[HISS] FeRh2Al3 (110) (space group #123), film thickness 6.2 Å: work function = 4.77 eV
[DFT-PBEsol] V4Pd (010) (space group #69), film thickness 6.4 Å: work function = 4.97 eV
[DFT (LDA)] SrAg2GeSi (100) (space group #107), film thickness 6.6 Å: work function = 4.09 eV
[r2SCAN+SOC] RhCu2In (100) (space group #119), film thickness 7.8 Å: work function = 4.44 eV
[DFT-PBEsol] Cr5Ir (110) (space group #123), film thickness 4.0 Å (remark: doubtful): work function = 4.90 eV
[HISS] RuNiSi, thin (001)-oriented layer, around 10 Å in thickness, indices relative to the ordered structure's axes: work function = 4.79 eV
[HISS] Cu2Al (space group I41/amd), (001) surface, 22.2 Å film: work function = 4.38 eV
[DFT-PBEsol] Ca2CuFeO3Se (100) (space group #129), film thickness 3.8 Å: work function = 4.10 eV
[DFT-PBEsol] NbMo2Al8 (100) (space group #12), film thickness 9.1 Å: work function = 3.98 eV
[DFT-PBEsol] Nb4W2Mo3 (11-20) (space group #164), film thickness 9.0 Å: work function = 4.57 eV
[HSE12s] Co2AgCu (11-20) (space group #160), film thickness 6.5 Å (remark: doubtful: the cells may be in different spin or electronic states, so their differences needn't come from the stated change): work function = 3.99 eV
[r2SCAN+SOC] ScHfAu4 (010) (space group #12), film thickness 7.0 Å: work function = 4.06 eV
[PBEsol+D3(BJ)] CaSn2, thin (10-10)-oriented layer, ~12 Å thick, outermost Sn replaced by Ga: work function = 4.05 eV
[r2SCAN+SOC] Sr2AuAl (11-20) (space group #160), film thickness 6.7 Å: work function = 2.98 eV
[AM05] TaTi2SiC4 (11-20) (space group #156), film thickness 6.5 Å: work function = 3.24 eV
[r2SCAN+rVV10] PdNiTe (010) (space group #62), film thickness 9.4 Å: work function = 4.77 eV
[DFT-PBEsol] Co2Hf3Si4 (space group C2/m), (110) surface, 14.2 Å film: work function = 3.91 eV
[optPBE-vdW] BaAg2Ge2 (space group I4/mmm), (100) surface, 9.1 Å film: work function = 3.83 eV
[DFT (LDA)] PbTe (space group P63/mmc), (11-20) surface, 11.2 Å film: work function = 4.46 eV [observed: PbTe (cubic, Fm-3m): work function 5 eV (298 K)]
[PBEsol+SOC] Co2Te2ClBr (space group #25), two-dimensional crystal, 1L nanosheet (remark: doubtful): work function = 6.01 eV
[r2SCAN+SOC] ZrIrP (10-10) (space group #189), film thickness 5.5 Å: work function = 3.54 eV
[DFT-PBEsol] ZrTiMo2C4 (space group C2/m), (010) surface, 7.7 Å film: work function = 3.84 eV
[DFT-PBEsol] W2GeSi3 (010) (space group #71), film thickness 7.9 Å: work function = 4.43 eV
[BEEF-vdW] RuZn3 (100) (space group #139), film thickness 9.3 Å: work function = 4.64 eV
[DFT-HSE06] MnAl2Ge, thin (001)-oriented layer, ca. 8 Å thick, in the ordered crystal's own setting, outermost Al sites occupied by In (remark: doubtful): work function = 4.13 eV
[DFT-PBEsol] BaNiGe (101) (space group #129), film thickness 11.3 Å: work function = 3.22 eV
[DFT-HSE06] Ba5Mg (100) (space group #12), film thickness 13.6 Å: work function = 2.44 eV
[MS-B86bl] HfZr2CN2 (110) (space group #139), film thickness 9.1 Å: work function = 2.20 eV
[DFT-PBEsol] La6CSb2 (space group Fm-3m), (111) surface, 5.8 Å film: work function = 2.83 eV
[HISS] RuAgCu2, (11-20) film, about 8 Å thick (remark: doubtful): work function = 4.13 eV
[DFT-PBEsol] Ti5Mo (001) (space group #2), film thickness 19.8 Å: work function = 4.36 eV
[optB88-vdW] Ag2Cu3In (010) (space group #8), film thickness 9.1 Å: work function = 4.12 eV